Simulation summary

Compound & Symmetry & Case & Method & Remark & Substitution energy [eV] \\
\hline
tetragonal Cd2 S1 Se1 & P-4m2 & point defect Te_{Se}, 1 out of 8 & optB88-vdW & doubtful: it includes the strain energy of another functional's geometry & 0.50 \\
hexagonal N2 Te1 Zr2 & P6_3/mmc & point defect Cl_{Te}, 1 out of 6 & DFT (r2SCAN) & - & -1.47 \\
rhombohedral B2 O6 Sr3 & R-3c & point defect Si_{B}, 1 out of 8 & hybrid DFT (HSE06) & - & 2.26 \\
monoclinic Ba2 Hf1 La1 O6 & C2/m & point defect Nb_{Hf}, 1 out of 4 & optB88-vdW & doubtful: it includes the strain energy of another functional's geometry & 0.20 \\